r²SCAN predicts that an O atom (bonded to 1 In, 1 Ga and 2 Zn; 2.89 Å from the defect) at an O vacancy with one H 2.3 Å away (charge -1; as H on metal; the missing O was bonded to 1 Ga and 3 Zn; the metals nearest to the vacant site are Ga at 1.5 Å, Zn at 1.7 Å, Zn at 1.7 Å, Zn at 2.6 Å and In at 3.4 Å) in In-Ga-Zn oxide (amorphous, 1:3:6 metal atomic ratio) (remark: not checked against measurements; a learned potential made the glass; metals trap two of the electrons, and in HSE06 such forms are almost never as stable as charge +1; without the cell's charged background, about 0.2 eV higher per unit of positive charge; with the core hole its sign may differ) has an O 1s binding energy shift in the initial-state approximation, relative to the O mean in the pristine film of -0.35 eV and an O 1s binding energy shift in the initial-state approximation, relative to the same atom without the defect of -0.25 eV.
optB88-vdW//rev-vdW-DF2 predicts that C(ads) on Mo3Si(110) (Si termination, CO precoverage 3.0 nm⁻²) (1.35 nm² cell) (remark: the same calculation in rev-vdW-DF2 missed its lab check on clean surfaces) has a ΔEf [CH4(g)/H2(g) reference] of 2.41 eV and an adsorption energy penalty vs. the clean surface (positive = weaker binding) of -0.03 eV.
B3LYP-D4/C-PCM with no outer waters gives aqueous [Ce(C2HO4)(H2O)8]³⁺ (capped square antiprismatic, singlet, ligand bound by 1 carboxyl O, protonated at carboxyl O; ligand, in any protonation state: oxalate) a d(O–H) of the most positively charged hydrogen of 0.979 Å, a ZPE of 615.3 kJ/mol and a Ce coordination number of 9.
r2SCAN on r2SCAN+rVV10 geometries gives a surface Ru atom (bonded to 9 Ru, and to C of the adsorbate; 1.1 Å below the adsorbate-free surface's top heavy atom) beside intact adsorbed CpH on (0001) face of ruthenium with 25% of its hcp hollows filled by oxygen in a 2×2 superstructure (coverage 0.99 per nm²) (remark: a bond of the surface opens) a Q_Bader of Ru (ground state) of 0.11 e and a Q_Bader of Ru (final state, incl. core-hole charge) of -0.20 e.
HISS gives interstitial hydrogen close to the interface between Al2O3 and In0.5Ga0.5As(110) (0.3 Å into the amorphous Al2O3 from interface 2, the lower (110) face of In0.5Ga0.5As against Al2O3, bonded to 1 As at charge +1, bonded to 1 As at charge -1) (remark: one site in one model; one charge is only metastable; includes a wider rearrangement of the stack; the same calculation in HSE06 missed its lab check) a thermodynamic charge transition level ε(0/-1) referenced to the In0.5Ga0.5As valence band maximum of 1.21 eV.
LAK on r2SCAN geometries predicts that an O atom (bonded to 2 In and 2 Ga; to 1 In and 2 Ga without the defect; 3.80 Å from the defect) at interstitial H (charge -1; as a hydroxyl; nearest metals Ga at 2.5 Å, Ga at 2.6 Å, In at 2.6 Å, Ga at 2.8 Å and In at 2.8 Å) in amorphous indium-gallium oxide (1:2 In:Ga) (remark: such values missed their lab check; a learned potential made the glass; metals trap two of the electrons, and in HSE06 such forms are almost never as stable as charge +1; includes a lasting rearrangement of the glass) has a ¹⁷O C_Q of -2.52 MHz.
r2SCAN+rVV10 on rev-vdW-DF2 geometries predicts that an ordered monolayer of the alkyne C12H5F17 (R-C≡CH → RCC* + ½ H2, R = 1H,1H,2H,2H-perfluorodecyl) on unmodified gold (111) (2.75 molecules per nm², 1 per cell) (remark: this kind of calculation missed its lab check; such changes were mostly too negative; without the herringbone reconstruction) has a coating-induced work function change of -0.32 eV.
r2SCAN on HSE06 geometries gives a pair made of Be replacing Ga and In replacing Ga in monoclinic gallium oxide (charge 0, spin 1/2, on the Ga site with 4 O at a mean 1.84 Å and the Ga site with 6 O at a mean 2.00 Å, about C1 symmetry, nucleus: O with 1 Be at 1.84 Å, 1 Ga at 2.10 Å and 1 In at 2.22 Å, with the most spin) (remark: in a test radical the isotropic part was over 25% off the all-electron value) an isotropic ¹⁷O hyperfine constant A_iso of -96.0 MHz and an A_dip(¹⁷O) (A∥ = A_iso + 2A_dip) of -118 MHz.
ωB97X-D3(BJ) gives the bimolecular gas-phase exchange WH(O)F3 + AlH3 → WH2(O)F2 + AlH2F a length of the new tungsten–hydrogen bond in the first reaction product of 1.69 Å, a first-product Mayer bond order for the newly created W–H bond of 0.95, a Hirshfeld charge of W in the first product of 0.80 e, an Al-F distance (new bond, second product) of 1.66 Å, a Mayer bond order (MBO) of the newly formed Al–F bond in the second product of 1.08 and a Hirshfeld charge on Al in the second product of 0.61 e.
HISS predicts that hydrogen interstitial defect in a-In-Hf-O, In/Hf = 5/1 (155-atom sample no. 6) (remark: a learned potential made the glass; not checked against measurements) has a level depth EC − ε(+1/-1) with each charge at its own most stable site (charge -1 limited to the hydride form) of -0.79 eV and a depth of the thermodynamic transition level ε(+1/-1) below the CBM, using the most stable site for each charge of -0.51 eV.
rev-vdW-DF2//r2SCAN+rVV10 gives the etch step CF4(g) → CF2 (on 1 N) + 2 F (each on 1 Si), with the surface's Si-N formed (CF4 breaking its C-F bond) on bare (0001) face of beta-phase Si3N4 (1.50 nm² cell) (remark: not checked against measurements; the surface is metastable, as it has a lower form) an initial-state adsorption energy E_ads (negative values indicate binding) of -0.23 eV and a reaction energy from the separated reactants to the product of -4.71 eV.
r2SCAN+rVV10//rev-vdW-DF2 gives an adlayer of Me-amd on Al/Cu-terminated θ-CuAl2(101) (1.41 nm² cell, Me-amd: N,N'-dimethylacetamidinate) (remark: not checked against measurements; the surface itself rearranges) an E_f/adsorbate (mean) at 2.1 per nm², gas references CH4, NH3 and H2 of 3.41 eV and an E_f/adsorbate (mean) at 2.8 per nm², gas references CH4, NH3 and H2 of 3.47 eV.
RPBE//r2SCAN+rVV10 predicts that the removal of one surface atom as Ag(g) on clean Ag(111) surface after uptake of 6.9 S atoms/nm² (0.86 nm² cell) (remark: not checked against measurements; a rebuilt layer, which a real surface needn't reach; an upper bound) has an energy cost of removal at the easiest site found, with any ligands abstracted from the surface of 2.09 eV.
transition-state theory on HSE06-D3(BJ)//r2SCAN+rVV10 with a ωB97M-V cluster correction gives the reaction O-GeH3* + H2O → O-GeH2(OH)* + H2 (co-reactant's ligand exchange; following O-H* + Ge2H6 → O-GeH3* + GeH4; the grafted Ge is bonded to one O of the surface; GeH3 = germyl) on SiO2(101) (α-cristobalite, 4.9 single silanols/nm²) (1.63 nm² cell) (remark: r2SCAN+rVV10 missed its lab check on barriers) a log10 of the reaction rate per free site (s⁻¹) from the gas phase at 1 Torr and 100 °C of -18.1, a log10 of the reaction rate per free site (s⁻¹) from the gas phase at 1 Torr and 200 °C of -14.3, a log10 of the reaction rate per free site (s⁻¹) from the gas phase at 1 Torr and 300 °C of -11.9, a log10 of the reaction rate per free site (s⁻¹) from the gas phase at 1 Torr and 400 °C of -10.1, a log10 of the first-order rate constant in s⁻¹ for barrier crossing from the adsorbed state at 100 °C of -15.9 and a log10 of the first-order rate constant in s⁻¹ for barrier crossing from the adsorbed state at 200 °C of -10.4.
RPBE//rev-vdW-DF2 gives the reaction CH3* → CH2* + H* on Al-terminated Ni2Al3(10-11) (remark: not checked against measurements) a reaction energy at infinite separation of the adsorbed species of 0.02 eV.
r2SCAN+rVV10 predicts that a gain peak (mostly the antisymmetric deformation of CH3 bonded to three Mo) in the infrared difference spectrum (after less before, reacting groups only, field normal to the surface, 20 cm-1 line width) of the step NMe2* → NMe* + CH3* (earlier: NMe2 is adsorbed alone) on Mo(110) (clean) (1.1 nm² cell) (remark: such values missed their lab check in r2SCAN+rVV10; the product may have lower forms) has a band position (harmonic approximation) of 1295 1/cm.
RPBE predicts that a single Al atom adsorbed on Ir(110) (remark: the same calculation in r2SCAN+rVV10 missed its lab check on metal adatoms) has an adsorption energy referenced to the isolated gas-phase atom (negative if bound) of -4.877 eV.
PBEsol predicts that polar orthorhombic (Pca21) Hf0.5Zr0.5O2 with Mg on 3.12% of the cation sites, compensating vacancies on 1.56% of the O sites and uncompensated vacancies on 1.56% of the O sites (stress-free, one quasi-random Zr16Hf15MgO62 cell, uniform polarization reversal with oxygen crossing the cation planes, through Pbcm) (remark: not checked against measurements) has a polarisation switching barrier of 142.7 meV per formula unit, a total energy change on polarization reversal with the dopant configuration frozen of 6.6 meV per formula unit and a spontaneous polarisation along c, taken as half the switched charge of 66.3 μC cm⁻².
PBEsol + non-self-consistent spin-orbit coupling on rescaled r2SCAN geometries predicts that a self-supporting film (orientation (101), thickness 2 nm) of tetragonal zirconium trialuminide [I4/mmm] (D023 structure, 41 atomic layers, both faces Al-terminated and cut 0.49 Å above the next Al layer, 300 K, current along [1-1-1]) (remark: not checked against measurements) has a width-normalized ballistic conductance at ΔEF = -0.2 eV of 6.05 G₀/nm, a width-normalized ballistic conductance at ΔEF = -0.1 eV of 6.65 G₀/nm, a width-normalized ballistic conductance at ΔEF = +0.1 eV of 4.88 G₀/nm and a width-normalized ballistic conductance at ΔEF = +0.2 eV of 4.46 G₀/nm.
HSE06 on r2SCAN geometries gives an O atom (bonded to 1 In and 2 Ga at 1.84 to 2.25 Å) in In-Ga-Zn oxide (amorphous, 2:3:1 metal atomic ratio) (defect-free, quenched sample 7) (remark: such values missed their lab check; a learned potential made the glass; the sign means little, as η is near 1) a ¹⁷O C_Q of -5.62 MHz.
HSE06 ΔSCF predicts that a Si atom (bonded to 4 Si at 2.31 to 2.36 Å; 2.4 Å from the defect's centre; 4.8 Å into the Si from the interface) at a Si vacancy (charge +1; spin moment 1 μB; 3.4 Å into the Si from the interface) in a stack of SiO2 on Si(001) (model 3) (remark: atoms' shifts narrowly missed their lab check; one small model of the interface; the mean of any spin-split line; atoms move off their sites; the defect has rebonded away from its first site; the frozen core made Si's shifts 12% too large in test molecules) has a silicon 2p core-electron binding energy relative to its average inside the Si with the defect absent of 0.14 eV.
HSE06 predicts that C on N's site next to Ge on Al's site in wurtzite AlN [P63mc] (charge -1, spin 1/2, about Cs symmetry, nucleus: Al with 4 N at 1.87 to 1.91 Å, 2.95 Å from the atom with the most spin, mean of 2 alike) (remark: this charge is never the stable one; the isotropic part lacks core polarization) has an a_iso(²⁷Al) of -10.0 MHz and a ²⁷Al anisotropic hyperfine constant b (A∥ = a + 2b) of 1.60 MHz.
r2SCAN on r2SCAN+rVV10 geometries predicts that a surface O atom (bonded to 3 Zr, and to Zr of the adsorbate; 1.9 Å below the adsorbate-free surface's top heavy atom) beside the adsorbed product of the step O-H* + (O)2Zr(NMe2)2* → (O)3Zr(NMe2)* + HNMe2 (earlier: Zr(NMe2)4 binds at O-H and loses NMe2 as HNMe2, then the grafted group loses NMe2 as HNMe2 to another O-H) on hydroxylated monoclinic ZrO2(-111), with 4.5 bridging OH per nm² (coverage 0.75 per nm²) (remark: the product may have lower forms) has a Q_Bader of O (ground state) of -1.33 e and a Q_Bader of O (final state, incl. core-hole charge) of -0.83 e.
LAK on r2SCAN geometries gives an O atom (bonded to 2 In and 1 Ga; 2.93 Å from the defect) at an O vacancy (charge 0; the missing O was bonded to 1 In and 2 Ga; nearest metals In at 1.3 Å, Ga at 1.6 Å, In at 3.5 Å, Ga at 3.5 Å and Ga at 3.5 Å) in amorphous indium-gallium oxide (1:1 In:Ga) (remark: such values missed their lab check; a learned potential made the glass; includes a lasting rearrangement of the glass) a ¹⁷O C_Q of 4.69 MHz.